Computed values

At the r2SCAN meta-GGA level, Si diffusion along the coincidence-site-lattice interface between W(110) and N-terminated TiN(111) (matched at 14:13 surface cells, rotated by 0.8°, TiN strained by 0.8% and -2.2%) (remark: this method missed its lab check; an idealized interface) shows an E(substitutional Si) − E(most stable Si state there) of 0.00 eV and an energy of substitutional Si paired with an W-site vacancy, relative to the lowest-energy Si state there of 0.29 eV.

At the RPBE level, Si diffusion along the Σ19 (116)[1-10] symmetric tilt grain boundary in bcc W (remark: the same calculation in r2SCAN missed its lab check) shows an E(substitutional Si) − E(most stable Si state there) of 0.00 eV, an energy of substitutional Si paired with an W-site vacancy, relative to the lowest-energy Si state there of 0.88 eV and a Si interstitial(cy) energy relative to the Si ground-state configuration there of 0.30 eV.